[DFT (LDA)] Nb2CSi (space group Pmm2): heat of formation = -0.22 eV/atom
[DFT-r2SCAN] SiSn (space group Pmma): average volume per atom = 26.9 Å3/atom